Computed values

r2SCAN meta-GGA predicts that SrTiRhP2 (space group I-4m2) has a resistivity–mean free path product along the worst axis of 77.9 ×10⁻¹⁶ Ω m². r2SCAN+rVV10 gives C16H10F4I2N6O2 (space group P-1) an average Bader volume of C of 8.6 Å³, an average Bader volume of H of 4.6 Å³, an average Bader volume of O of 17.2 Å³, an average Bader volume of N of 15.7 Å³, an average Bader volume of I of 41.4 Å³ and an average Bader volume of F of 15.7 Å³.